Computed values

Ni6SnTeSe in I4mm, (100) surface, 5.6 Å film
functional: GGA-PBEsol
calculated bandgap energy: 0.00 eV

MgCuAs, thin (11-20)-oriented layer, about 8 Å thick (on the ordered crystal's own axes), with Zn for the outermost Mg
functional: HSE
calculated minimum direct band gap: 0.501 eV

cubic Y2FeAl6 in Fm-3m, no. 225
functional: MACE-MPA-0 (machine-learned potential)
bulk elastic modulus: 83 GPa

Hf4Zr2CN5 in C2/m, As substituting for N (site 2 of 3), 1 in 15
functional: GGA-PBEsol
substitutional energy: 4.93 eV

monoclinic Mn2Fe3Co2Ni3 in Pm, no. 6, neutral vacancy on the Co sublattice (next to 2 Co, 4 Fe, 4 Mn and 2 Ni), 30-atom cell
functional: r²SCAN
electronic DOS in a window of about ±0.4 eV centered on the Fermi energy: 0.784 states/eV per atom
spin polarization around the Fermi energy: -43.86 %
net spin magnetic moment per cell: 59.2 μ_B
largest local spin magnetic moment μ_spin: 3.459 μ_B

orthorhombic ZrInSn(001) in Cmcm, no. 63, 4.2 Å film
functional: v2-sregTM
calculated bandgap energy: 0.00 eV

MgSc2Sn in P4/mmm, neutral B interstitial, 32-atom cell
functional: r²SCAN
electronic DOS in a window of about ±0.4 eV centered on the Fermi energy: 0.815 states/eV per atom

tetragonal Ta5W4(110) in I4/mmm, no. 139, 13.7 Å film
functional: HSE
electronic DOS in a window of about ±0.2 eV centered on the Fermi energy: 0.675 states/eV per atom

tetragonal K5AuO2Te in P4/mmm, no. 123, Pb dopant on an Au site, 1 in 4
functional: BLYP
net spin magnetic moment per cell: 1.001 μ_B
largest local spin magnetic moment μ_spin: 0.156 μ_B

hexagonal Cu3Sn(0001) in P6_3/mmc, no. 194, 6.4 Å film
functional: GGA-PBEsol
surface energy per unit area: 1.15 J/m²

Sc3RuPt2 in P-3m1
functional: PBEsol+DMFT
calculated bandgap energy: 0.00 eV

monoclinic Ba2CaB2S6(100) in C2/m, no. 12, 9.9 Å film
functional: GGA-PBEsol
electron affinity χ: 2.24 eV